According to r2SCAN+rVV10, the (20-1) surface plane of InSb2Se [C2/m] has an ionization potential of 4.92 eV.

At the r2SCANh level, AgCuSiTe3 [Cc] shows a calculated band gap of 0.95 eV.

According to Meep, on r2SCAN with the gap of HSE06, Bi2Se2S [P-3m1] has a wire-grid extinction ratio at 365 nm of 49.1 dB and a wire-grid transmittance at 365 nm of 57 %.

According to r2SCAN, from the optical spectrum, LiPo4Te3 [Immm] has a plasma energy of the free electrons of 8.37 eV.

At the DFT-r2SCAN level, the yttrium thorium boride YThB5 [P21/c] shows a density of 6.87 g/cm³, an energy above competing phases of 5 meV/atom, a cohesive energy of 6.48 eV/atom and a states at Fermi level of 0.18 per eV per atom.

At the DFT-r2SCAN level, the (10-13) surface plane of titanium beryllium germanide Ti2Be3Ge [P63/mmc] shows a surface energy of 2.04 J/m2.

At the DFT-r2SCAN level, the (001) surface plane of manganese nickel arsenide MnNiAs [P4/nmm] shows a surface energy of 0.90 J/m2.

Experiment gives Sc2O3 (Ia-3) a thermal conductivity of 18 W/(m K) (single crystal, undoped). According to DFT-HSE06, Sc2O3 [R-3c] (temperature: 300) has a lattice thermal conductivity in its best direction at 300 K by the Boltzmann equation in HSE06 of 15.85 W/(m K), a mean lattice thermal conductivity with one isotope of each element at 300 K by the Boltzmann equation in HSE06 of 15.83 W/(m K), a share of the heat-carrying phonons' scattering that is by four-phonon collisions at 300 K by the Boltzmann equation in HSE06 of 3.6 %, a free path beyond which half of the heat is carried at 300 K by the Boltzmann equation in HSE06 of 50.2 nm, a lattice thermal conductivity along a at 300 K by the Boltzmann equation in HSE06 of 15.81 W/(m K) and a lattice thermal conductivity along b at 300 K by the Boltzmann equation in HSE06 of 15.81 W/(m K).